First-principles data

r2SCAN meta-GGA predicts that Re on In's site in InAl3As4 in P-43m (an ordered alloy) has a r_min(Re–As), charge state q = -1 of 2.43 angstrom and a magnitude of the Re displacement from its lattice site for defect charge -1 of 0.09 angstrom. r2SCAN+rVV10 gives rhenium replacing aluminum (ReAl) in Al₂SbAs in P4̄m2 (ordered alloy) (remark: this charge state isn't settled) a r_min(Re–As), charge state q = +1 of 2.43 angstrom and a magnitude of the Re displacement from its lattice site for defect charge +1 of 0.13 angstrom.